Simulation summary

O vacancy with 2 added Cl atoms near the amorphous SiO2/amorphous InGaZnO4 interface, 1.3 angstroms inside the InGaZnO4 (amorphous) from interface 1 | r²SCAN (remark: one site in one model; its depth differs with its charge; not checked against measurements) | EB (positive = exothermic binding) from 2 atomic Cl, same charge +1 on both sides of the reaction: 3.84 eV | EB (positive = exothermic binding) from 2 atomic Cl, same charge 0 on both sides of the reaction: 4.75 eV